crystal & space group & system & theory & remark & result \\
\hline
L12 Ni3Fe & Pm-3m & Rh substituting for Ni, 1 in 24 & HSE06 & - & N(E) within ~0.4 eV of EF 0.225 states/eV per atom; spin polarization around the Fermi energy -4.98 %; max. atomic spin moment ms 3.525 Bohr magnetons \\
Pd4SeS7 & P3m1 & - & LDA & doubtful: it includes the strain energy of another functional's geometry & formation energy referenced to the P-3m1 phases of PdSe2 and PdS2 1.512 meV per atom \\